Computed values

Task: estimate the DFT (r2SCAN) result for Fe$_6$CoPt$_5$ [Immm, No. 71].
Answer: magnitude of the Fe spin magnetic moment with spin-orbit coupling 3.25 Bohr magnetons, magnitude of the Co spin magnetic moment with spin-orbit coupling 1.93 Bohr magnetons, magnitude of the Pt spin magnetic moment with spin-orbit coupling 0.41 Bohr magnetons and net spin moment with SOC 22.62 μB per formula unit